According to LDA, CaMg2CdTe4 [#139] has a volume of 26.9 A^3/atom. At the PBEsol level, CaNi4Si2 [#136] shows a volume of 13.0 A^3/atom. At the PBEsol level, YScCu2Ga2 [#164] shows a volume of 17.3 A^3/atom. At the HSE06 level, VAlO3 [#11] (remark: not the ground state) shows a volume of 10.8 A^3/atom.